Computed values

According to PBE+D3(BJ), Ti2P3I3 [Pm] has a V/N of 24.0 A^3/atom.
According to r²SCAN, bromellite (BeO) (+2.4% equibiaxial strain in (10-10)) has a calculated direct band gap of 8.011 eV. Measurements on unstrained BeO (P63mc) find a band gap of 10.4 eV.
According to PBEsol, NbWCN [Pmm2] (+4.5% shear, axes [010] and [001]) has a density of states within about 0.2 eV of the Fermi energy of 0.115 states/eV per atom.
According to GW (G0W0@PBE), cubic perovskite MgZrO₃ has a calculated band gap of 1.55 eV.